DFT results

We ran DFT-r2SCAN on Cd$_{2}$SeTe(001) with a Nb$_{4}$N$_{5}$ overlayer and found that its interface energy is 1.21 J/m².